First-principles data

Crystal  Space group  Functional  Volume [Å³/atom]
Rb2SnF6  P-3  LDA  15